molybdenite (MoS2) in P6_3/mmc, #194, substitutional rhenium impurity at the molybdenum site next to a substitutional carbon impurity at the sulfur site (ReMo–CS), 2H polytype, at the measured lattice, charge -1, atom: Re with 1 C at 1.97 Å and 5 S at 2.40 to 2.41 Å, part of the defect; r2SCAN ΔSCF (remark: such values missed their lab check, which had only other elements; the frozen core may make Re's shifts too large); Re 4f core-level binding energy shift relative to substitutional Re on the Mo site in charge state +1 -1.07 eV; initial-state term of ΔEB(Re 4f) (reference: Re on the Mo site, defect charge +1) -1.12 eV; core-hole screening contribution to the Re 4f binding-energy shift with respect to substitutional Re_Mo with charge +1 0.05 eV
step in which adsorbed CoCl2 and adsorbed SiI3 react to give adsorbed CoCl and adsorbed SiClI3 on Co/Si-terminated CoSi2(110); optB88-vdW//rev-vdW-DF2 (remark: the same calculation in rev-vdW-DF2 missed its lab check; close to its periodic image, so may depend on the cell's size; only an estimate, as no saddle converged); reaction barrier referenced to the separately adsorbed reactants 1.00 eV
Cl2/Si0.5Ge0.5(100) adsorption system, clean p(2×2) substrate with buckled dimers, coverage 0.82 per nm², reacted: split into 2 × Cl (on Si), 1 Cl-Cl bond opened; r2SCAN+rVV10 (remark: one random arrangement of the alloy); q_Bader(adsorbate), summed over its original atoms -1.56 e; adsorption-induced change in vacuum level, ΔE_vac 0.33 eV
elementary step SiHCl3* → SiHCl2* + Cl* on the Si termination of NbSi2(10-12) at 16.3 nm⁻² F precoverage, surface cell area 1.53 nm²; harmonic transition-state theory on optB88-vdW//rev-vdW-DF2 (remark: the same calculation in rev-vdW-DF2 missed its lab check on clean surfaces' barriers; the layer has a lower arrangement that the search missed; the barrier may be too high, as the path starts above the reactants' lowest state; the surface itself rearranges; the layer rearranges into a higher form than its reference, and a lower one may exist; may include a further rebuilding of the surface); log10 of the unblocked reaction probability per gas-surface encounter at 300 °C (no blocking by the layer) -39.4
a-Si3N4 surface at coverages of 4.3 nm⁻² for NH2 and 4.3 nm⁻² for NH, etch step (*N)3Si(NH2) + HF(g) + NH3(g) → (*N)2SiF(NH2) + *NH + NH3(g) (HF breaking the Si-N back bond, with NH3 as the proton's relay), surface Si with pre-reaction bonds to N of 1.73, 1.73, 1.79 and 1.79 Å, of which the 1.79 Å one breaks, lateral cell area 1.16 nm²; HSE06-D3(BJ)//r2SCAN+rVV10 (remark: not checked against measurements; one patch of a glass that a learned potential made; one site of one small amorphous model; the product has a lower form; the surface is metastable, as it has a lower form); energy of reaction for the most favourable site examined, with reactants and products at infinite separation -1.98 eV
the gas-phase protolysis Pt(CH3)2(cod) + PH3 → Pt(CH3)(PH2)(cod) + CH4, cod: 1,5-cyclooctadiene; r2SCAN-D4//ωB97X-D3(BJ) (remark: the same calculation in ωB97M-V missed its lab check on activation energies); TS enthalpy at 298 K relative to separated reactants (singlet pathway, step 1 of 2) 77.9 kJ mol⁻¹
gas-phase dissociative electron attachment e⁻ + NiMe2(tmeda) → NiMe2⁻ + tmeda, tmeda: tetramethylethylenediamine; PBE0-D3(BJ)//ωB97X-D3(BJ) (remark: not checked against measurements); 0 K thermochemical limit for the reaction 0.17 eV
W in Im-3m, #229, ordered Bi-for-W substitution (1 per 16 W sites), neutral W15Bi supercell, space group Pm-3m, uniaxial tension along [100], transverse stresses relaxed; DFT-r2SCAN; lateral strain in the [010] direction at 1% elongation -0.3 %; lateral strain in the [010] direction at 2.5% elongation -0.8 %; lateral strain in the [010] direction at 5% elongation -1.6 %; lateral strain in the [010] direction at 7.5% elongation -2.3 %; lateral strain in the [010] direction at 10% elongation -3.1 %; lateral strain in the [010] direction at 12.5% elongation -4.0 %
monoclinic ZrO2, substitutional nickel impurity at the zirconium site (NiZr), charge -2, spin 1, about C1 symmetry, nucleus: O with 2 Zr at 1.97 to 2.09 Å and 1 Ni at 1.98 Å, 1.98 Å from the atom with the most spin; PBEsol on HSE06 geometries; isotropic part of the ¹⁷O hyperfine tensor -24.9 MHz; ¹⁷O dipolar hyperfine coupling T (A∥ = a_iso + 2T) -6.63 MHz; ¹⁷O CQ -1.53 MHz; spin-up minus spin-down electron count in the atom's Voronoi cell 0.075 electrons
near-interface O interstitial at HfO2 on GaN(0001), 3.3 Å into the GaN from interface 1, the Ga face, (0001), of GaN against HfO2, bonded to 4 Ga at charge +2, bonded to 2 Ga + 1 N at charge 0; DFT-HSE06 (remark: one site in one model; the defect moves or rebonds away from this site); net spin moment of the cell at charge +1 1 μ_B; shortest bond length of the O atom, to Ga, charge state +1 1.962 Å; Q(O) from IAO analysis, charge state +1 -0.71 e; peak single-atom spin from Hirshfeld population analysis, on N, in the +1 charge state 0.55 μ_B
α-cristobalite SiO2(101) with 4.9 single silanols per nm², band of the O-H stretch of weakly hydrogen-bonded OH bonded to Si (2 modes per cell) at the reacting site before the step O-Ru(C5H5)* + HCOOH → O-Ru(O2CH)* + CpH (earlier: RuCp2 binds at O-H and loses Cp as CpH), 1.6 nm² cell; r2SCAN+rVV10 (remark: such values missed their lab check in r2SCAN+rVV10); lowest harmonic frequency in the band 3678 1/cm; ω_harm (highest mode of the band) 3683 1/cm
clean Ru(0001) surface, N atom (in C8H24N4Ta; bonded to 2 C and Ta, and to Ru of the surface; N-C 1.46 Å, N-Ta 2.32 Å, N-surface Ru 2.15 Å) of reacted Ta(NMe2)5 (split into C8H24N4Ta (on Ru) and C2H6N (on Ru)), surface coverage 0.99 nm⁻²; r2SCAN ΔSCF on r2SCAN+rVV10 geometries (remark: not checked against measurements; other products may be lower); core-level N 1s binding-energy shift (relative to N bonded to 2 C and Ta in gaseous Ta(NMe2)5, a mean over 5 such atoms, after adding the adsorbate-free surface's work function) 0.68 eV; initial-state part of the N 1s shift (relative to N bonded to 2 C and Ta in gaseous Ta(NMe2)5, a mean over 5 such atoms, after adding the adsorbate-free surface's work function) 2.88 eV; final-state (screening) part of the N 1s shift (relative to N bonded to 2 C and Ta in gaseous Ta(NMe2)5, a mean over 5 such atoms, after adding the adsorbate-free surface's work function) -2.20 eV
clean Cu(111) surface, band of the C-C stretch of CH bonded to two C and Ru (the higher in wavenumber of 2 such; 2 modes per cell) at the reacting site after the step RuCp2 → Ru(C5H5)* + C5H5*, cell area 0.9 nm²; rev-vdW-DF2 (remark: the product may have lower forms); bond length averaged over the stretching bonds 1.437 Å
amorphous In-Zn oxide (In:Zn = 1:5), Zn atom (bonded to 5 O; 3.48 Å from the defect) at interstitial H (charge +1; as a hydroxyl; nearest metals Zn at 2.4 Å, Zn at 2.4 Å, Zn at 2.5 Å, In at 2.7 Å and Zn at 2.7 Å); HSE06 on r2SCAN geometries (remark: such values missed their lab check; a learned potential made the glass); ⁶⁷Zn NMR quadrupolar coupling parameter C_Q -17.2 MHz
reaction Rh(acac)(cod)(g) + 67/2 O3(g) → Rh(s) + 13 CO2(g) + 67/2 O2(g) + 19/2 H2O(g), acac: acetylacetonate, cod: 1,5-cyclooctadiene; ωB97M-V with measured sublimation enthalpies (remark: this method missed its lab check); heat of reaction at 298 K (ΔH) -136.05 eV
amorphous mixed oxide of indium, gallium and zinc in the atomic proportions 4:1:1, O atom (bonded to 4 In; 2.98 Å from the defect) at an O vacancy (charge 0; the missing O was bonded to 4 In; nearest metals In at 1.8 Å, In at 2.0 Å, In at 2.4 Å, In at 2.7 Å and In at 3.6 Å); HSE06 on r2SCAN geometries (remark: such values missed their lab check; a learned potential made the glass; it may ionize in a larger cell); C_Q(¹⁷O) -2.07 MHz
a 6-atom Sn cluster on 4H-SiC(0001), with one H on each top Si atom, lowest heaped or upright form; r2SCAN+rVV10; min. d(Sn–Sn), intracluster 2.86 Å; d_min(H_surf) 2.93 Å; overall charge state of the cluster from Bader charge analysis 0.04 e; Σm_Hirshfeld over the cluster atoms (spin only) 0.0 μ_B; cluster–substrate binding energy excluding the relaxation of the detached cluster (positive = bound) 0.45 eV
Si diffusion along the Σ19 (116)[1-10] symmetric tilt grain boundary in bcc Mo; DFT-PBEsol (remark: the same calculation in r2SCAN missed its lab check); total activation energy for diffusion along [1-10] 1.51 eV
cyclo[CCHCH(O)CHCH](ads) on Ir(100); RPBE//rev-vdW-DF2 (remark: the same calculation in rev-vdW-DF2 missed its lab check); energy of formation from H2O(g), CH4(g) and H2(g) 7.18 eV
(Zn, Hf) co-doped layered hexagonal AlN with 8.33% Zn and 8.33% Hf on the cation sites, layers held flat, on a wurtzite-phase (0001) template at -2% epitaxial strain, single quasirandom Al40Zn4Hf4N48 supercell; r2SCAN+rVV10; effective coordination number of Al 3.2; mean Al bond length 1.787 Å; effective coordination number of Zn 3.1; mean Zn bond length 1.883 Å; effective coordination number of Hf 3.9; mean Hf bond length 1.977 Å
H adsorbed on clean NbN(100), coverage 1.3 nm⁻², 0.78 nm² surface cell; r2SCAN+rVV10; work function (WF) 3.72 eV; work function shift with respect to the unmodified surface 0.54 eV
tetragonal ZrSiO4 in I4_1/amd, #141, platinum at an interstitial site (Pt_i); G0W0 from r2SCAN + r2SCAN relaxation energies (remark: a lower state may be missing; spin-orbit coupling matters here, and is left out; less sure for a partly filled d or f shell; an unsure finite-size correction; a charge may not be stable; the host's gap may be too narrow; not converged with the cell's size; not checked against measurements); (+4/+3) thermodynamic transition level above the valence band edge 1.51 eV; (+3/+2) thermodynamic transition level above the valence band edge 1.69 eV
amorphous mixed oxide of indium, gallium and zinc in the atomic proportions 2:1:3, In atom (bonded to 5 O at 2.04 to 2.26 Å), quenched structure 5, no defects; LAK on r2SCAN geometries (remark: such values missed their lab check, which had only other elements; a learned potential made the glass); ¹¹⁵In nuclear quadrupole coupling constant (C_Q) 269 MHz
Ni adatom on free-standing monolayer SnSe (puckered); dielectric-dependent range-separated hybrid r2SCAN (remark: the same atoms are lower as another defect; such values missed their lab check); (+1/0) thermodynamic transition level above the valence band edge 0.75 eV; (+1/0) thermodynamic transition level below the conduction band edge 1.44 eV; defect level ε(+1/0) with respect to the vacuum level -4.33 eV; (0/-1) thermodynamic transition level above the valence band edge 1.68 eV; (0/-1) thermodynamic transition level below the conduction band edge 0.52 eV; defect level ε(0/-1) with respect to the vacuum level -3.41 eV
monoclinic Ga2O3, substitutional carbon impurity at the oxygen site next to a substitutional beryllium impurity at the gallium site (CO–BeGa), ground-state structure at each charge state q; DFT-HSE06 (remark: not checked against measurements); relaxation volume (charge state +1, electron reservoir at the VBM) 4.1 Å^3; relaxation volume in charge state +1 with the Fermi level at the conduction band minimum 11.5 Å^3; rate of change of the formation energy with equibiaxial tensile strain in (001), charge +1, Fermi level at the top of the valence band -31 meV/%; slope of defect formation energy vs. tensile strain, uniaxial stress along [100], charge +1, Fermi level at the valence band edge -8 meV/%
V_O + H near the interface of a-HfO2 on a-Al2O3, a-HfO2 side of interface 1, d = 0.9 Å; TASK (remark: one site in one model; the passivant doesn't stay bonded at the defect; includes a wider rearrangement of the stack; the same calculation in HSE06 missed its lab check); (+3/+1) charge transition level above the a-HfO2 VBM 2.64 eV
reaction Ni(EtCp)2* → Ni(EtCp)* + (EtCp)* on Ni/Si-terminated NiSi(111) precovered with 2.6 N(CH3)2 per nm², surface cell area 1.54 nm²; harmonic transition-state theory on optB88-vdW//rev-vdW-DF2 (remark: the same calculation in rev-vdW-DF2 missed its lab check on clean surfaces' barriers; a lower path may have been missed; any barrier to entering the layer is left out; only an estimate, as no saddle converged; may be too fast, as any rise to the separated fragments isn't counted); log10 of the unblocked reaction probability per gas-surface encounter at 300 °C (no blocking by the layer) -4.7
the gas-phase abstraction Rh(EtCp)(chd) + Br → Rh(cyclo[C(CHCH3)CHCHCHCH])(chd) + HBr, chd: 1,3-cyclohexadiene; transition-state theory with Eckart tunneling on ωB97M-V//ωB97X-D3(BJ) (remark: not checked against measurements; overstated, as the saddle lies below the reactants); log10(k∞/cm³ molecule⁻¹ s⁻¹) at 100 °C -11.7; log10(k∞/cm³ molecule⁻¹ s⁻¹) at 200 °C -11.7; log10(k∞/cm³ molecule⁻¹ s⁻¹) at 300 °C -11.8; log10(k∞/cm³ molecule⁻¹ s⁻¹) at 400 °C -11.8
Ruddlesden-Popper-type Sr5Ti4O13 with 2 La and 2 Al substituting for Sr and Ti, respectively, per 2 formula units, lowest-energy arrangement found, stress-free, space group P-1, axes of the ideal Ruddlesden-Popper cell with a ≤ b; DFT-PBEsol (remark: the same calculation in r2SCAN+rVV10 missed its lab check; its symmetry isn't settled); soft-mode frequency along the a axis 134 1/cm; soft-mode frequency along the b axis 134 1/cm; soft-mode frequency along the c axis 169 1/cm; relative weight of the soft mode in the phonon part of the permittivity (E ∥ a) 0.32; relative contribution of the soft mode to the lattice dielectric constant along b 0.26; c-axis soft-mode contribution normalized to the c-axis ionic dielectric constant 0.18
polar orthorhombic Hf0.5Zr0.5O2 (No. 29) with 1.56% of the anions replaced by C and 1.56% of the O sites vacant to balance charge, stress-free, Hf16Zr16CO62 SQS supercell, one configuration; HSE06 on r2SCAN+rVV10 geometries (remark: not checked against measurements); theoretical electronic band gap (counting any defect levels) 3.70 eV
h-BN in P6_3/mmc, #194, nitrogen antisite on the boron site next to a substitutional magnesium impurity at the boron site (NB–MgB), at the measured lattice, charge 0, spin 1/2, about C1 symmetry, nucleus: N with 3 B at 1.43 to 1.44 Å, 2.87 Å from the atom with the most spin; DFT-HSE06; ¹⁴N principal hyperfine coupling constant (smallest in magnitude) -0.38 MHz; principal component of A(¹⁴N) with the second-largest magnitude -0.78 MHz; ¹⁴N hyperfine A-tensor eigenvalue with the largest absolute value 4.88 MHz; part of the ¹⁴N hyperfine constant a_iso due to core-electron spin polarization -1.89 MHz
fluorinated m-ZrO2(-111), F areal density 18.0 × 10¹⁴ cm⁻², reaction Zr(SCH3)2* + 2 F* → Zr vacancy + ZrF2(SCH3)2(g) at a top Zr atom (originally bonded to 6 F; already out on the surface, 6.4 Å from its lattice site), 1.33 nm² cell of a rebuilt version of the surface; ωB97M-V//r2SCAN+rVV10 (remark: not checked against measurements; a state may be metastable; includes a rearrangement of the surface; the surface has many rebuilt forms, and lower ones may exist; the surface is metastable, as it has a lower form); etch product desorption energy 3.65 eV